DFT results

## Y5Si3H (P63/mcm), r2SCAN structure
HSE results
remark: a lower, magnetic state may exist
product of bulk resistivity and electron mean free path for current along a, with constant mean free path: 54.3 ×10⁻¹⁶ Ω m²
product of bulk resistivity and electron mean free path for current along c, with constant mean free path: 21.8 ×10⁻¹⁶ Ω m²
resistivity × mean free path (constant MFP, based on direction-averaged conductivity): 36.2 ×10⁻¹⁶ Ω m²

## CuMg4Y (No. 65), r2SCAN cell and atomic positions, with b > a > c
r²SCAN results
product of bulk resistivity and electron mean free path for current along a, with constant mean free path: 25.3 ×10⁻¹⁶ Ω m²
b-axis ρ₀λ figure of merit in the constant-mean-free-path approximation: 31.3 ×10⁻¹⁶ Ω m²
product of bulk resistivity and electron mean free path for current along c, with constant mean free path: 12.9 ×10⁻¹⁶ Ω m²
resistivity × mean free path (constant MFP, based on direction-averaged conductivity): 20.2 ×10⁻¹⁶ Ω m²

## γ′-AlCu3, at the r2SCAN equilibrium geometry, lattice constants ordered a < c < b
r²SCAN results
product of bulk resistivity and electron mean free path for current along a, with constant mean free path: 6.80 ×10⁻¹⁶ Ω m²
b-axis ρ₀λ figure of merit in the constant-mean-free-path approximation: 8.56 ×10⁻¹⁶ Ω m²
product of bulk resistivity and electron mean free path for current along c, with constant mean free path: 7.93 ×10⁻¹⁶ Ω m²
resistivity × mean free path (constant MFP, based on direction-averaged conductivity): 7.69 ×10⁻¹⁶ Ω m²

## Ga5CoY (No. 123), cell and coordinates from the r²SCAN meta-GGA
r²SCAN results
product of bulk resistivity and electron mean free path for current along a, with constant mean free path: 14.0 ×10⁻¹⁶ Ω m²
product of bulk resistivity and electron mean free path for current along c, with constant mean free path: 27.4 ×10⁻¹⁶ Ω m²
resistivity × mean free path (constant MFP, based on direction-averaged conductivity): 16.7 ×10⁻¹⁶ Ω m²